Computed values

[r²SCAN+SOC] SrGa4O7 (space group C2/c), holes: S at carrier concentration 1e+18 cm⁻³ and T = 900 K = 739 μV/K, S at carrier concentration 1e+19 cm⁻³ and T = 900 K = 541 μV/K, S at carrier concentration 1e+20 cm⁻³ and T = 900 K = 341 μV/K, S at carrier concentration 1e+21 cm⁻³ and T = 900 K = 132 μV/K
[r²SCAN+SOC] hexagonal LiMg2RuH7 (space group P63/mmc), conduction electrons: S at carrier concentration 1e+18 cm⁻³ and T = 600 K = -654 μV/K, S at carrier concentration 1e+19 cm⁻³ and T = 600 K = -456 μV/K, S at carrier concentration 1e+20 cm⁻³ and T = 600 K = -262 μV/K, S at carrier concentration 1e+21 cm⁻³ and T = 600 K = -98 μV/K